Simulation summary

Ru(0001) slab with an ordered (2×2) overlayer of O adatoms in threefold hcp positions (¼ monolayer), surface Ru atom (bonded to H and 9 Ru; 1.2 Å below the adsorbate-free surface's top heavy atom) beside intact adsorbed SiH2(NHtBu)2, adsorbed at an areal density of 0.57/nm² by RPBE ΔSCF on r²SCAN+rVV10 geometries (remark: its lab check passed, but had no case like this; at best metastable, as a reacted form is lower) → core-level Ru 3d5/2 binding energy (from the Fermi level, calibrated to one measured line) 279.62 eV, core-level Ru 3d5/2 binding-energy shift (relative to the substrate's own line) -0.37 eV
N dangling bond (backed by three Si) near the interface of Si3N4 on Si(111), 5.2 Å into the amorphous Si3N4 from interface 1, total charge 0, reaction: N-H + H′2 → N-H′ + HH′ by r²SCAN + harmonic transition-state theory (remark: one path at one site in one model; only H's modes are counted; no tunnelling; not checked against measurements) → kinetic isotope effect on the forward rate, hydrogen over deuterium (at 125 °C) 4.3, kinetic isotope effect on the forward rate, hydrogen over deuterium (at 400 °C) 3.0, kinetic isotope effect on the reverse rate, hydrogen over deuterium (at 125 °C) 4.3, kinetic isotope effect on the reverse rate, hydrogen over deuterium (at 400 °C) 3.0
rock-salt PbSe, B at the Pb position by r²SCAN+rVV10 → Bader charge of the B atom (defect charge +1) 0.91 e
near-interface Mg_Ga in an a-Al2O3/a-InGa3Zn2O8 stack, site in the amorphous InGa3Zn2O8 film, 0.3 Å off interface 1, CN = 4 (O) by HSE06 (remark: one site in one model; this method missed its lab check) → transition level above valence band of amorphous InGa3Zn2O8 (0/-1) 1.14 eV, transition level below conduction band of amorphous InGa3Zn2O8 (0/-1) 1.72 eV, transition level above valence band of amorphous Al2O3 (0/-1) 0.88 eV, transition level below conduction band of amorphous Al2O3 (0/-1) 4.56 eV
F on O's site in amorphous InGaZnO4 (cooled at 3 K/ps), at an O site originally bonded to Zn at 1.99 Å, In at 2.03 Å, In at 2.05 Å by DD-PBE0 (remark: a learned potential made the glass; not checked against measurements; one site in one model) → Fermi level, counted upwards from the conduction band minimum, at which the ion takes two electrons and parts into a neutral O vacancy and a distant ion (charge +1) -0.11 eV
aqueous acid attack by H3O⁺ on cluster-modeled Sc2O3 (ScF2(H2O)-OSc(OH)2(H2O)) with hydrolytic Sc-O bond rupture, 3 additional explicit water molecules, 1 M etchant, hydrolysis by PBE0-D3(BJ)/SMD//B3LYP-D4 (remark: this method missed its lab check; the change with temperature is unreliable; the metal has fewer neighbors than in many solids, so may react far more easily than its film; the metal may hold too few waters; ωB97M-V's barriers on metals are below measured ones; forms with a further bridge, which can be much lower, were left out) → log10 of the Eyring rate per bond in s⁻¹ (80 °C, 1 mol/L of etchant) 6.6, log10 of the Eyring rate per bond in s⁻¹ (160 °C, 1 mol/L of etchant) 7.7
Si3N4 on the polar faces of GaN, N dangling bond (backed by two Si and one Ga) (charge -1; 1.2 Å into the amorphous Si3N4 from the interface at the Ga face (0001) of GaN; nearest its centre are N at 0.0 Å, Si at 1.7 Å and Si at 1.7 Å) in a stack by PBEsol on HSE06 geometries (remark: atoms' shifts narrowly missed their lab check; one small model of the interface) → initial-state N 1s binding-energy shift caused by the defect (mean over 2 atoms 2.9 Å from the defect's centre) -0.51 eV, initial-state N 1s binding-energy shift caused by the defect (one atom 3.0 Å from the defect's centre, the lower in value of 2 sorts there) -0.60 eV, initial-state N 1s binding-energy shift caused by the defect (one atom 3.0 Å from the defect's centre, the higher in value of 2 sorts there) -0.46 eV, initial-state Ga 2p binding-energy shift caused by the defect (one atom 3.1 Å from the defect's centre) -0.42 eV, initial-state N 1s binding-energy shift caused by the defect (one atom 3.1 Å from the defect's centre) -0.50 eV, initial-state Si 2p binding-energy shift caused by the defect (one atom 3.3 Å from the defect's centre) -0.45 eV
ScAl (Pm-3m), S trapped at a vacancy of Al, S next to 1 Al and 4 Sc, including the vacancy's formation, S taken from H2S with release of H2, removed Al referred to the pure element by RPBE on rescaled r²SCAN geometries (remark: not checked against measurements) → solution energy (without zero-point energy) -0.08 eV, solution energy (with zero-point energy from r2SCAN) -0.16 eV
formation of W(OH)F5 from WOF4 and HF via gas-phase addition by r²SCAN-D4//ωB97X-D3(BJ) (ωB97X-V for some structures) (remark: not checked against measurements) → activation enthalpy at 298 K (from separated reactants, singlet path) 37.5 kJ/mol
alpha-cristobalite SiO2 (101) surface carrying 4.9 × 10¹⁴ single silanols/cm², gain peak (mostly the O-H stretch of hydrogen-bonded OH bonded to Si) in the infrared difference spectrum (after less before, reacting groups only, field normal to the surface, 20 cm-1 line width) of the step O-HfCl3* + O → O-HfOCl2* + Cl (earlier: HfCl4 binds at O-H and loses Cl as HCl), 1.6 nm² surface cell by r²SCAN+rVV10 (remark: such values missed their lab check in r2SCAN+rVV10; the product may have lower forms) → harmonic wavenumber 3373 cm-1
HfO2 (Pca21), Ti at the Hf position, charge -1, spin 1/2, about C1 symmetry, nucleus: O with 2 Hf at 2.02 to 2.10 Å and 1 Ti at 2.10 Å, 2.1 Å from the atom with the most spin by HSE06 (remark: the electron may be partly the host's own) → principal ¹⁷O hyperfine value (smallest in size) 0.23 MHz, principal ¹⁷O hyperfine value (middle in size) 4.08 MHz, principal ¹⁷O hyperfine value (largest in size) 4.85 MHz, core-polarization part of the isotropic ¹⁷O hyperfine coupling -0.37 MHz
amorphous Y2Si2O7, one H2 molecule by r²SCAN on r²SCAN+rVV10 geometries (remark: not checked against measurements; a learned potential made the glass) → solution energy at the lowest site (from the free gas, negative if bound, median over 5 cells) 0.03 eV
NH3 adsorbed on the (211) face of iridium already covered with 1.6 cyclopentadienyl ligands per square nanometer, supercell area of 1.82 nm² by r²SCAN+rVV10//rev-vdW-DF2 (remark: the same calculation in rev-vdW-DF2 missed its lab check on clean surfaces) → adsorption energy (negative if bound) -1.35 eV
dissociation of adsorbed Si3H8 into adsorbed SiH3SiH2SiH2 and adsorbed H on Ni-terminated δ-Ni2Si(100), axes ordered b < a < c, at a CH2CHCH2 precoverage of 2.9 nm⁻², supercell area of 1.05 nm² by harmonic transition-state theory on optB88-vdW//rev-vdW-DF2 (remark: the same calculation in rev-vdW-DF2 missed its lab check on clean surfaces' barriers; the layer rearranges into a higher form than its reference, and a lower one may exist; an adsorbate has partly split) → log10 of the backward rate constant in s⁻¹ (300 °C, per site at unit coverages) 9.4
2H-AlN, Ca-Ca pair (Ca_{Al}–Ca_{Al}), charge 0, spin 1, about C1 symmetry, nucleus: N with 2 Al at 1.84 to 1.85 Å and 2 Ca at 2.21 to 2.27 Å, with the most spin by r²SCAN on HSE06 geometries → quadrupole coupling eQVzz/h of ¹⁴N 5.42 MHz, net spin on the atom (in its Voronoi cell) 0.729 electrons
amorphous In-Ga oxide (In:Ga = 2:1), O atom (bonded to 4 In at 2.13 to 2.27 Å), defect-free, quenched sample 7 by LAK on r²SCAN geometries (remark: such values missed their lab check; a learned potential made the glass) → quadrupole coupling C_Q of ¹⁷O -1.50 MHz
amorphous indium gallium zinc oxide with an atomic ratio of In:Ga:Zn = 1:3:2, In atom (bonded to 4 O and 1 H; to 5 O without the defect; 1.95 Å from the defect) at an O vacancy holding one H (charge +1; as H on metal; the missing O was bonded to 2 In and 1 Ga; nearest metals In at 1.9 Å, In at 2.1 Å, Ga at 2.8 Å, Zn at 3.3 Å and Ga at 3.4 Å) by r2SCAN (remark: not checked against measurements; a learned potential made the glass; without the cell's charged background, about 0.2 eV higher per unit of positive charge; with the core hole its sign may differ) → initial-state In 1s binding-energy shift (relative to its element's mean in the defect-free film) 0.50 eV, initial-state In 1s binding-energy shift (relative to the same atom without the defect) 0.69 eV
amorphous In-Ga-Zn oxide (In:Ga:Zn = 1:3:6), O atom (bonded to 1 In, 1 Ga and 1 Zn; 3.34 Å from the defect) at an O vacancy with one H 4.0 Å away (charge -1; as H on metal; the missing O was bonded to 2 Ga and 2 Zn; the metals nearest to the vacant site are Ga at 1.3 Å, Zn at 1.8 Å, Zn at 2.0 Å, Zn at 3.1 Å and Ga at 3.6 Å) by LAK on r²SCAN geometries (remark: such values missed their lab check; a learned potential made the glass; metals trap two of the electrons, and in HSE06 such forms are almost never as stable as charge +1; includes a lasting rearrangement of the glass) → quadrupole coupling C_Q of ¹⁷O 4.44 MHz
alpha-GaN, Li-As pair (Li_{i}–As_{N}), global-minimum configuration found for each charge state by r2SCAN (remark: not checked against measurements) → relaxation volume (charge +1, Fermi level at the valence band top) 22.3 Å³, relaxation volume (charge +1, Fermi level at the conduction band bottom) 28.0 Å³, slope of the formation energy with tensile biaxial strain in the (001) plane (charge +1, Fermi level at the valence band top) -437 meV/%, slope of the formation energy with tensile strain under uniaxial stress along [100] (charge +1, Fermi level at the valence band top, minimum over orientations) -150 meV/%, slope of the formation energy with tensile strain under uniaxial stress along [100] (charge +1, Fermi level at the valence band top, maximum over orientations) -143 meV/%
rhombohedral Bi2Te3, H at the Te position, at the 6c lattice site, which has 3 bismuth and 2 tellurium atoms as neighbours (mean distance 3.36 Å) by DD-RSH-CAM → distance from the H atom to its nearest neighbour, Bi (charge +1) 1.90 Å, displacement of the H atom from the lattice site (charge +1) 1.15 Å, distance from the H atom to its nearest neighbour, Bi (charge -3) 1.82 Å, displacement of the H atom from the lattice site (charge -3) 1.50 Å
rutile GeO2 (P42/mnm), Al at the Ge position, net spin moment: 1 μB for charge 0, 0 μB for charge -1 by DD-r²SCAN (remark: such values missed their lab check) → vertical emission energy if radiative (electron capture at charge 0) 2.58 eV, vertical photoionization energy (hole release from charge 0) 2.42 eV
a-GeSe, reaction Ge-Se + H2O → Ge-OH + H-Se of one molecule with one Ge-Se bond, at a typical bond of length 2.37 Å, where the Ge under attack has 2 Se and 2 Ge neighbors and the departing Se has 2 Ge, at 107° to the bond by PBE0-D3(BJ) on r²SCAN+rVV10 geometries (remark: a learned potential made the glass; the highest of 2 saddles) → calculated gap of the cell at Γ (at the transition state) 1.89 eV
single B_Ti substitution 4.2 Å below the (100) surface of TiN, B moves off-site on relaxation by rev-vdW-DF2 (remark: run without spin, though it may be magnetic) → distance from B to the nearest Ti 2.40 Å
amorphous gallium zinc oxide with an atomic Ga:Zn ratio of 1:2, O atom (neighbours Ga at 1.89 Å (which has 4 O), Ga at 1.90 Å (5 O), Zn at 2.01 Å (4 O), Zn at 2.45 Å (5 O)), sample 1, generated by quenching, no defect introduced, smeared by 1 eV, energy axis anchored to the peak position measured for ZnO by LAK with a full core hole on r²SCAN geometries (remark: such values missed their lab check; a learned potential made the glass) → onset of the O K-edge absorption (where the cross-section reaches 0.25 Mb) 532.34 eV, centroid of the O K-edge absorption (over 528 to 548 eV) 538.69 eV, peak energy of the O K-edge absorption (1st of 3 peaks) 534.3 eV, peak energy of the O K-edge absorption (2nd of 3 peaks) 538.3 eV, peak energy of the O K-edge absorption (3rd of 3 peaks) 545.3 eV